{"formula": "Ir/Cu(100) (single adatom, 1.5% biaxial tensile strain)", "xc": "DFT-PBEsol", "remark": "not checked against measurements", "Ed (hopping, easiest direction) [eV]": 1.240, "surface exchange barrier [eV]": 0.499}